Simulation summary

Within r2SCAN, against HSE06's band edges, interstitial H in SrSc2O4 (Cmcm) is found to have a H⁺ interstitial formation energy at the top of the valence band (chemical potential from H2 gas) of -2.27 eV.